Computed values

compound	system	functional	remark	result
Si(111) with every top Si atom bearing a single F	etch step (*Si)SiF3 + F2(g) → *SiF + SiF4(g) (F2 breaking the last Si-Si back bond; once the site has reacted with 2 F2), 1.15 nm² cell	rev-vdW-DF2//r2SCAN+rVV10	not checked against measurements; an adsorbed atom starts beneath the surface; other bonds change too	reaction energy (from the separated reactants to the adsorbed products, before desorption) -7.04 eV
p(2×2) asymmetric-dimer structure of clean Si0.5Ge0.5(100)	reaction SiH4 → SiH3* + H*, 1.22 nm² cell	r2SCAN+rVV10	not checked against measurements; one random arrangement of the alloy	reaction energy (from the separated reactants to the adsorbed products) -1.89 eV
decomposition of surface-bound CHCHCHCC to surface-bound CCHCHCC and hydrogen adatom on Ru(10-11)	-	optB88-vdW//rev-vdW-DF2	not checked against measurements	reaction energy (each species adsorbed separately) -0.23 eV
bare rutile TiO2(110)	reaction Hf(NMe2)4 → Hf(NMe2)3* + NMe2* (dissociative adsorption), 1.15 nm² cell	RPBE//r2SCAN+rVV10	not checked against measurements; sensitive to the slab's thickness	reaction energy (from the separated reactants to the product) -0.23 eV; reaction energy (from the separated reactants to the product, at the best site found) -0.09 eV
a-SiO2 with an OH site density of 4.1 sites/nm²	reaction O-H* + Mo(cht)(CO)3 → O-Mo(CO)3(cht·H)* (Mo(cht)(CO)3 = tricarbonyl(cycloheptatriene)molybdenum), 1.45 nm² cell	ωB97M-V//r2SCAN+rVV10	not checked against measurements; one patch of a glass that a learned potential made; the slab has a lower form	reaction energy (from the separated reactants to the adsorbed products) -1.28 eV
amorphous Si3N4 with 4.3 F and 4.3 NH per nm²	etch step (*N)SiF3 + H2O(g) → *NH + SiF3(OH)(g) (H2O breaking the last Si-N back bond; once the site has reacted with 2 HF), at the Si that starts bonded to F at 1.57, F at 1.57, F at 1.58 and N at 1.68 Å, whose 1.68 Å bond breaks, 1.16 nm² cell	r2SCAN+rVV10	not checked against measurements; its edge-sharing tetrahedra may be unusually reactive; one patch of a glass that a learned potential made; one site of one small amorphous model; the reference surface relaxed to a lower form; the surface is metastable, as it has a lower form	reaction energy (from the separated reactants to the separated products) 0.08 eV; reaction energy (from the separated reactants to the adsorbed products, before desorption) -0.52 eV; desorption energy of the gaseous product 0.60 eV
Langmuir–Hinshelwood step AlF(a) + H(a) → Al(a) + HF(a) on the (111) face of Rh	-	RPBE//rev-vdW-DF2	this method puts whole depositions too far uphill	reaction energy (each species adsorbed separately) 2.29 eV
*Ti(NH)I3 → *Ti(NH)I2 + *I on the N/Ti-terminated TiN(100) facet	-	RPBE//rev-vdW-DF2	this method puts whole depositions too far uphill	reaction energy (each species adsorbed separately) 0.03 eV
surface reaction AlH3Br* → AlH3* + Br* on the Al-terminated γ-TiAl(110) surface	-	rev-vdW-DF2	this method puts whole depositions too far uphill; a bond is so stretched that an adsorbate may be little more than its pieces	reaction energy (each species adsorbed separately) 0.54 eV
Zr2Al2O7 (amorphous)	reaction Al-O + H2O → Al-OH + H-O of one molecule with one Al-O bond, at one 1.79 Å bond picked for a low product, with the attacked Al bonded to 4 O, and the leaving O to 2 Al and 1 Zr at angles of 112° and 135° to the bond	rev-vdW-DF2 on r2SCAN+rVV10 geometries	the same calculation in r2SCAN+rVV10 missed its lab check on reaction energies; a learned potential made the glass; other bonds change too; the search is unsure in glasses with a metal; the molecule falls apart with no barrier; the attacked bond doesn't fully break	reaction energy (from the free gas and the empty glass, negative if favourable) -0.53 eV
surface reaction C2H4(a) → CH2CH(a) + H(a) on the Si termination of TiSi(210) (unit cell axes b < c < a)	-	r2SCAN+rVV10//rev-vdW-DF2	not checked against measurements	reaction energy (each species adsorbed separately) -0.15 eV
decomposition of surface-bound N2H4 to surface-bound NH2NH and hydrogen adatom on W(110)	-	rev-vdW-DF2	not checked against measurements	reaction energy (each species adsorbed separately) -1.33 eV
bare copper(111)	reaction [C4H9S]* + HfCpCl3 → Cl* + [C4H9S]Hf(C5H5)Cl2 (HfCpCl3 = trichloro(cyclopentadienyl)hafnium) at a full inhibitor layer of butanethiol (bound by BuSH → C4H9S* + ½ H2; 6.1 per nm²), less one molecule per cell,, 1.48 nm² cell	optB88-vdW//r2SCAN+rVV10	not checked against measurements	reaction energy (from the separated reactants to the separated products) 0.70 eV
reaction Mo(acac)* → Mo(CH3C(O)CHC(CH2)O)* + H* on Mo(321)	acac: acetylacetonate	optB88-vdW//rev-vdW-DF2	this method puts whole depositions too far uphill	reaction energy (each species adsorbed separately) -0.55 eV
*HCHO → *CH2 + *O on NiSi2(111) (Si-terminated)	-	r2SCAN+rVV10//rev-vdW-DF2	not checked against measurements	reaction energy (each species adsorbed separately) 0.13 eV
decomposition of surface-bound CHCCHC to surface-bound CCHCC and hydrogen adatom on Co(0001)	-	rev-vdW-DF2	not checked against measurements	reaction energy (each species adsorbed separately) 0.37 eV
the reaction Ti(CH3CH(CH2)CH3)CpCl2* + H* → TiCpCl2* + CH3CH(CH3)CH3* on Al-terminated Al3Ti(110)	-	r2SCAN+rVV10//rev-vdW-DF2	this method puts whole depositions too far uphill; may include the slab's own magnetism	reaction energy (each species adsorbed separately) -1.61 eV
reaction Ir(cyclo[CCHCHCHCH])(CO)2* → Ir(CO)2* + cyclo[CCHCHCHCH]* on Si-terminated IrSi(011) (axes b < a < c)	-	RPBE//rev-vdW-DF2	this method puts whole depositions too far uphill	reaction energy (each species adsorbed separately) -0.37 eV
reaction Ti(CH3)Cl3* + Si* → Ti(CH3)Cl2* + SiCl* on Si-terminated C49-TiSi2(021) (axes a < c < b)	-	rev-vdW-DF2	this method puts whole depositions too far uphill; the surface itself rearranges	reaction energy (each species adsorbed separately) -1.29 eV
*SiCl2N(CH3)2 → *SiClN(CH3)2 + *Cl on TaSi2(10-12) (Si-terminated)	-	optB88-vdW//rev-vdW-DF2	not checked against measurements	reaction energy (each species adsorbed separately) -0.09 eV
the reaction SiH2N(C(CH3)(NCH3))(CH3)* → Me-amd* + SiH2* on Ni-terminated δ-Ni2Si(100) (axes b < a < c)	Me-amd: N,N'-dimethylacetamidinate	optB88-vdW//rev-vdW-DF2	not checked against measurements	reaction energy (each species adsorbed separately) 0.28 eV
the reaction Ni(PF3)3* → Ni(PF3)2* + PF3* on Al/Ni-terminated NiAl(110)	-	RPBE//rev-vdW-DF2	this method puts whole depositions too far uphill	reaction energy (each species adsorbed separately) -0.38 eV
a-Ta2O5 with an OH site density of 4.7 sites/nm²	reaction [C2H3O2]H* + Ru(EtCp)2 → [C2H3O2]Ru(EtCp)* + EtCpH (Ru(EtCp)2 = bis(ethylcyclopentadienyl)ruthenium) at a full inhibitor layer of acetic acid (bound by AcOH + OH* → C2H3O2* + H2O; 3.9 per nm²), less one molecule per cell,, 1.27 nm² cell	ωB97M-V//r2SCAN+rVV10	not checked against measurements; its electronic state is in doubt; one patch of a glass that a learned potential made; the slab has a lower form	reaction energy (from the separated reactants to the separated products) 0.78 eV
the reaction Al(Me-amd)I2* → AlI2* + Me-amd* on Al/Rh-terminated RhAl(110)	Me-amd: N,N'-dimethylacetamidinate	RPBE//rev-vdW-DF2	this method puts whole depositions too far uphill; a bond is so stretched that an adsorbate may be little more than its pieces; a pose with a barely broken bond is lower	reaction energy (each species adsorbed separately) 1.18 eV
reaction Mo((CH3)3CN)2* → Mo(CH3C(CH2)(CH3)N)((CH3)3CN)* + H* on Mo/N-terminated β-Mo2N(001)	-	r2SCAN+rVV10//rev-vdW-DF2	this method puts whole depositions too far uphill; the program warned about an electronic state	reaction energy (each species adsorbed separately) 0.04 eV
uncovered amorphous InGaZnO4 surface	etch step (*Cl)2(*OH)3InCl → the surface without it + InCl3(g) (InCl3 leaving; once the site has reacted with 3 HCl), 1.16 nm² cell	r2SCAN+rVV10	not checked against measurements; one patch of a glass that a learned potential made	reaction energy (to the separated products) 2.40 eV
clean Ge-terminated Si(001)-(2×1)	reaction Sn (adatom) + Ge (top layer) → Sn (top layer) + Ge (adatom) (an adatom's exchange into the top layer), 2.36 nm² cell	r2SCAN+rVV10	not checked against measurements	reaction energy 0.41 eV; reaction energy (to the product, at the best site found) 0.20 eV
reaction Zr(N(CH3)2)4* → Zr(CH3NCH2)(N(CH3)2)3* + H* on Si-terminated ZrSi2(021) (axes c < a < b)	-	RPBE//rev-vdW-DF2	this method puts whole depositions too far uphill	reaction energy (each species adsorbed separately) -0.51 eV
H transfer from adsorbed Cp to the Al/Co-terminated CoAl(110) surface to form cyclo[CCHCHCHCH]* and H*	-	r2SCAN+rVV10//rev-vdW-DF2	not checked against measurements; the slab's lower magnetic state isn't used	reaction energy (each species adsorbed separately) 0.30 eV
the reaction CH3CH* → CH3C* + H* on Al-terminated RuAl(100)	-	rev-vdW-DF2	not checked against measurements	reaction energy (each species adsorbed separately) 0.76 eV
a-Al2O3 with an OH site density of 7.2 sites/nm²	reaction O-[C3H9Si]* + MoOF4 → O-MoOF3* + [C3H9Si]F at a full inhibitor layer of (dimethylamino)trimethylsilane (bound by SiMe3(NMe2) + H* → SiC3H9* + C2H7N; 2.7 per nm²), less one molecule per cell,, 1.11 nm² cell	HSE06-D3(BJ)//r2SCAN+rVV10	not checked against measurements; one patch of a glass that a learned potential made; the slab has a lower form	reaction energy (from the separated reactants to the adsorbed products) -1.80 eV; reaction energy (from the separated reactants to the separated products) -0.99 eV
the reaction Si2H6* → 2 SiH3* on Si-terminated CoSi2(111) precovered with 3.6 CO per nm²	1.12 nm² cell	rev-vdW-DF2	not checked against measurements	reaction energy (each species adsorbed separately) -0.87 eV